DFT results

Q: What does PBEsol give for the (010) surface of LiP (space group P21/c) (4.9 Å film)?
A: The ionization potential is 4.37 eV.

Task: estimate the vdW-DF-C09 result for YBiO4(010) surface (space group C2/c, no. 15) (5.5 Å film).
Answer: ionization potential 6.75 eV

Task: estimate the r2SCAN result for the (001) surface of BiNbO4 (space group I41/a) (8.4 Å film).
Answer: ionization potential 7.27 eV

Q: What does PBEsol give for ordered PbSe0.6Te0.4(010) surface (space group Immm, no. 71) (9.4 Å film)?
A: The ionization potential is 4.46 eV.

Task: estimate the PBEsol result for Na2ZnSiSe4(100) surface (space group I-4, no. 82) (10.0 Å film).
Answer: ionization potential 5.74 eV

Q: What does HSE12s give for the (110) surface of Mn2Ta2O7 (space group C2/m) (10.5 Å film) (remark: not the ground state)?
A: The ionization potential is 7.54 eV.

Task: estimate the r2SCAN result for HgInPSe(11-20) surface (space group R3m, no. 160) (6.3 Å film).
Answer: ionization potential 5.58 eV

Q: What does HSE06 give for the (11-20) surface of CsCdTlCl6 (space group P312) (6.8 Å film)?
A: The ionization potential is 8.31 eV.

Task: estimate the HSE06+D3 result for an isolated sheet of Bi2Se2Te (space group R3m, no. 160) (1 layer) (remark: doubtful).
Answer: ionization potential 5.80 eV

Q: What does r2SCAN give for MgY2Te4(110) surface (space group C2/m, no. 12) (12.2 Å film)?
A: The ionization potential is 5.47 eV.

Q: What does r2SCAN+D3(BJ) give for the (010) surface of AuBiO2 (space group P21/m) (10.9 Å film)?
A: The ionization potential is 5.14 eV.

Task: estimate the r2SCAN result for CuAsSe2(100) surface (space group Pna2_1, no. 33) (11.4 Å film) (remark: doubtful: the cell's symmetry or starting geometry may have kept it from a lower structure).
Answer: ionization potential 4.79 eV

Q: What does r2SCAN give for a neutral Br vacancy defect in a sheet of ZrSHBr (48-atom cell) (remark: doubtful)?
A: The ionization potential is 6.25 eV.

Task: estimate the HSE06 result for the (100) surface plane of BaZnOS (barium zinc oxysulfide) (space group Pca2_1, no. 29) (12.5 Å film).
Answer: ionization potential 4.88 eV

Q: What does PBEsol give for ordered Ga0.5Al0.5Bi(11-20) surface (space group R3m, no. 160) (4.5 Å film)?
A: The ionization potential is 4.53 eV.

Q: What does HSE06 give for TlFeBr3(010) surface (space group Pnma, no. 62) (3.8 Å film)?
A: The ionization potential is 6.15 eV.

Task: estimate the HISS result for the (100) surface of KNaMoO2F4 (space group P4/nmm) (6.0 Å film).
Answer: ionization potential 9.24 eV

Q: What does optB86b-vdW give for a sheet of Y2CI2 (space group P-3m1) (2 layers)?
A: The ionization potential is 5.20 eV.

Task: estimate the r2SCAN result for the (11-20) surface of Rb3OI (space group P63/mmc) (7.7 Å film).
Answer: ionization potential 2.11 eV

Q: What does PBEsol give for Ag2AuVS4(100) surface (space group I-42m, no. 121) (11.1 Å film)?
A: The ionization potential is 5.92 eV.

Task: estimate the HSEsol result for the (001) surface of K2MgH4 (space group I4/mmm) (13.4 Å film).
Answer: ionization potential 4.20 eV

Task: estimate the vdW-DF3-opt2 result for Y2ScAlO6(010) surface (space group P2_1/c, no. 14) (11.1 Å film).
Answer: ionization potential 6.33 eV

Task: estimate the r2SCAN result for a S-on-Cl substitution (site 3 of 3) in a sheet of VNICl3 (8.33% S) (remark: doubtful).
Answer: ionization potential 6.81 eV

Q: What does r2SCAN give for CsNaHgF6(11-20) surface (space group P312, no. 149) (8.9 Å film)?
A: The ionization potential is 7.88 eV.